Calculated properties

Zn substituting for Cu at the Σ5 (310)[001] symmetric tilt grain boundary in θ-CuAl2, 1.1 solute atoms per nm² by LAK + Landauer transport (remark: the same calculation in r2SCAN missed its lab check on pure metals' clean boundaries; may include another fault beside the boundary; the solute hardly binds there; the solute's site lies off the boundary plane; may not be converged) -> specific resistance added to the clean boundary's 0.015 fΩ m², specific resistance 0.539 fΩ m², mean electron reflection probability 32.9 %, Landauer conductance per area 0.6103 ×10¹⁵ S/m²
H at the Σ3 (111)[1-10] symmetric tilt grain boundary in bcc W, interstitial, 5.75 solute atoms per nm² by LAK + Landauer transport (remark: the same calculation in r2SCAN missed its lab check on pure metals' clean boundaries; may not be converged) -> specific resistance added to the clean boundary's 0.1 fΩ m², specific resistance 1.77 fΩ m², mean electron reflection probability 56.7 %, Landauer conductance per area 0.3196 ×10¹⁵ S/m²